DFT results

Within r²SCAN-L, monoclinic K4PdPtS4 in Cm is found to have an energy of mixing from K2PtS2 and K2PdS2 in the Cmc21 structure of 0.023 meV/atom.